Simulation summary

Q: What does r²SCAN give for orthorhombic V3GeC [Cmcm, no. 63]?
A: The cell volume per atom is 12 A^3/atom.

Task: estimate the r²SCAN+rVV10 result for monoclinic MgSiI4 [P2/c, no. 13].
Answer: cell volume per atom 34 A^3/atom